Calculated properties

When BaPd2P2 (P4/mmm, no. 123) is calculated with HSE06, the average DOS within approximately ±0.2 eV of the Fermi level is 0.162 states/eV per atom. When ZrSi2 (Cmcm) is calculated with MS-PBEl, the average DOS within approximately ±0.2 eV of the Fermi level is 0.235 states/eV per atom. When Sc2HfSe4 (Cmmm, no. 65) (on the lattice of Sc2HfS4) is calculated with r²SCAN, the average DOS within approximately ±0.2 eV of the Fermi level is 0.409 states/eV per atom. When AgCuPS4 (I-4, no. 82) (-4.5% biaxial strain in the (001) plane, other dimensions held) is calculated with PBEsol, the average DOS within approximately ±0.2 eV of the Fermi level is 0.744 states/eV per atom, the energy relative to the unstrained structure is 24.07 meV atom⁻¹ and the mean biaxial stress (tension positive) is -4.212 GPa. We ran WC on Zr2B (R3m, no. 160) and found that its average DOS within approximately ±0.2 eV of the Fermi level is 0.808 states/eV per atom. We ran PBEsol on Ag3Pt4Zn (I4/mmm) and found that its average DOS within approximately ±0.2 eV of the Fermi level is 0.481 states/eV per atom, its G_VRH is 53.36 GPa, its VRH Young's modulus is 146.6 GPa, its elastic constant C11 is 238.2 GPa, its elastic constant C12 is 185.4 GPa and its elastic constant C13 is 168.1 GPa. When AlB2-type ScB2 (P6/mmm) (+1.6% biaxial strain in the (0001) plane) is calculated with r²SCAN, the average DOS within approximately ±0.2 eV of the Fermi level is 0.276 states/eV per atom, the mean Fermi velocity ⟨vF⟩ is 6.268 10⁵ m/s, the energy relative to the unstrained structure is 7.757 meV atom⁻¹ and the mean biaxial stress (tension positive) is 8.265 GPa. When AuCu (I4_1/amd, no. 141) is calculated with WC, the average DOS within approximately ±0.2 eV of the Fermi level is 0.302 states/eV per atom and the mean Fermi velocity ⟨vF⟩ is 10.23 10⁵ m/s. When LuGeBi (Cmcm, no. 63) (on the lattice of YGeBi) is calculated with PBEsol, the average DOS within approximately ±0.2 eV of the Fermi level is 0.376 states/eV per atom. When Ti2TaCN2 (Imm2, no. 44) is calculated with r²SCAN, the average DOS within approximately ±0.2 eV of the Fermi level is 0.358 states/eV per atom, the unscreened plasma energy averaged over polarisation directions is 6.605 eV and the product of resistivity and electron mean free path, averaged over directions is 8.233 10⁻¹⁶ Ω m². We ran r²SCAN on MnGaSi (I4/mmm) (-2% biaxial strain in the (001) plane) and found that its average DOS within approximately ±0.2 eV of the Fermi level is 0.545 states/eV per atom, its energy relative to the unstrained structure is 11.09 meV atom⁻¹ and its mean biaxial stress (tension positive) is -6.688 GPa. We ran optB86b-vdW on MnIn (P6/mmm, no. 191) (-1% uniaxial strain along [11-20]) and found that its average DOS within approximately ±0.2 eV of the Fermi level is 1.202 states/eV per atom, its spin polarization near EF is -57.66 % and its largest local spin magnetic moment μ_spin is 3.083 μB. When MnRh (Pmma) is calculated with PBEsol (remark: not the ground state; doubtful), the average DOS within approximately ±0.2 eV of the Fermi level is 0.972 states/eV per atom and the mean Fermi velocity ⟨vF⟩ is 3.463 10⁵ m/s. When RuPdGa2 (Fm-3m, no. 225) is calculated with SCAN, the average DOS within approximately ±0.2 eV of the Fermi level is 0.408 states/eV per atom and the mean Fermi velocity ⟨vF⟩ is 4.815 10⁵ m/s. We ran optB88-vdW on HfZr3Ge2N2 (P3m1) and found that its average DOS within approximately ±0.2 eV of the Fermi level is 0.421 states/eV per atom. We ran HSEsol+SOC on Nb4GaSi (I422, no. 97) and found that its average DOS within approximately ±0.2 eV of the Fermi level is 0.511 states/eV per atom.